Simulation summary

When RbPbPS4 (space group P212121) is calculated with r²SCAN, the powder d_eff is 0.59 pm/V, the maximum SHG coefficient d for parallel pump and harmonic polarizations is 0.80 pm/V and the Miller's rule coefficient Δ is 0.010 pm/V. We ran r²SCAN on LiH2AsO4 (space group #33) and found that its powder d_eff is 0.41 pm/V, its maximum SHG coefficient d for parallel pump and harmonic polarizations is 0.98 pm/V and its Miller's rule coefficient Δ is 0.148 pm/V. We ran r²SCAN on WSrON2 (space group #29) and found that its powder d_eff is 26.0 pm/V, its maximum SHG coefficient d for parallel pump and harmonic polarizations is 33.8 pm/V and its Miller's rule coefficient Δ is 0.089 pm/V. When α-WLa2O6 is calculated with r²SCAN, the powder d_eff is 0.86 pm/V, the maximum SHG coefficient d for parallel pump and harmonic polarizations is 1.13 pm/V and the Miller's rule coefficient Δ is 0.024 pm/V.